DFT results

AlInScYN$_4$ (space group Pm, #6) by PBEsol0 (remark: doubtful: it includes the strain energy of another functional's geometry) => enthalpy of mixing ΔH$_{mix}$ from the R3m end members YSc$_2$AlN$_4$ and YIn$_2$AlN$_4$ 18.84 meV/atom